Simulation summary

r2SCAN+rVV10 gives CdBeTe2 (P-4m2, tetragonal) a ⟨q_Bader⟩(Cd) of 0.57 e, a ⟨q_Bader⟩(Be) of 1.55 e and a ⟨q_Bader⟩(Te) of -1.06 e. HSE06 predicts that Rb2Al2As2O7 (P-3m1, trigonal) has a calculated band gap of 5.66 eV.